With r2SCAN meta-GGA, we obtain for a Cu_Ru center (site 2 of 3) in Co1 Ga4 La2 Ru3 in No. 21 (site fraction 1/9) a unit-cell parameter a of 6.156 Å, a lattice parameter b of 6.175 Å, a lattice parameter c of 9.693 Å, an average distance from the impurity site to the 4 nearest atoms of 2.465 Å and a relative change in mean atomic volume of 0.029 %. With HSEsol, we obtain for the (101) At4 Au2 Zn1 surface in No. 121 (17.1 Å thick) a computed electronic band gap of 1.49 eV.